Computed values

Task: estimate the DFT (r2SCAN) result for Ir₂RhHf₄ [#166].
Answer: R at λ = 450 nm 36 %, R at λ = 550 nm 46 %, R at λ = 633 nm 51 % and R at λ = 650 nm 53 %

Task: estimate the DFT (r2SCAN) result for Cu₄Pd₈Ca [#139].
Answer: R at λ = 450 nm 52 %, R at λ = 550 nm 56 %, R at λ = 633 nm 57 % and R at λ = 650 nm 57 %

Task: estimate the DFT (r2SCAN) result for AuCoSb₂ [#164].
Answer: R at λ = 450 nm 51 %, R at λ = 550 nm 52 %, R at λ = 633 nm 56 % and R at λ = 650 nm 57 %

Q: What does DFT (r2SCAN) give for Ta3W2Mo [Cmmm]?
A: The R at λ = 450 nm is 49 %, the R at λ = 550 nm is 48 %, the R at λ = 633 nm is 54 % and the R at λ = 650 nm is 56 %.

Task: estimate the DFT (r2SCAN) result for Ni₂ZrYP₂ [#194].
Answer: R at λ = 450 nm 41 %, R at λ = 550 nm 35 %, R at λ = 633 nm 43 % and R at λ = 650 nm 45 %

Q: What does DFT (r2SCAN) give for CuTa [#59]?
A: The R at λ = 450 nm is 56 %, the R at λ = 550 nm is 52 %, the R at λ = 633 nm is 54 % and the R at λ = 650 nm is 54 %.

Task: estimate the DFT (r2SCAN) result for InSc₂N [#194].
Answer: R at λ = 450 nm 41 %, R at λ = 550 nm 49 %, R at λ = 633 nm 52 % and R at λ = 650 nm 51 %

Task: estimate the DFT (r2SCAN) result for ZnPdCa [#189].
Answer: R at λ = 450 nm 51 %, R at λ = 550 nm 68 %, R at λ = 633 nm 74 % and R at λ = 650 nm 75 %